Computed values

Q: What does r2SCAN+rVV10 give for an Ag(001)/TiSi-terminated Mn5Si3-structured Ti5Si3(10−11) stack?
A: The interfacial work of separation is 2.38 J m⁻², the work of adhesion (capped at twice the metal surface energy) is 2.38 J m⁻², the Young–Dupré contact angle is 33 degrees and the interfacial separation is 1.45 Å.

Task: estimate the r2SCAN+rVV10 result for the NbGa3(001) (I4/mmm)/AlAs(100) (F-43m) interface.
Answer: shortest interfacial contact distance 2.43 Å and interface dipole -1.43 eV

Task: estimate the r2SCAN+rVV10 result for the Ba4Sb2O(001) (I4/mmm)/Zr3GeO8(001) (I-42m) interface.
Answer: interfacial work of separation 0.69 J m⁻², shortest interfacial contact distance 2.72 Å and interface dipole -0.67 eV

Q: What does r2SCAN+rVV10 give for the Fe(100) (Im-3m)/AgGaS2(101) (I-42d) interface (remark: this method failed a lab check: work of separation)?
A: The interfacial work of separation is 2.11 J m⁻².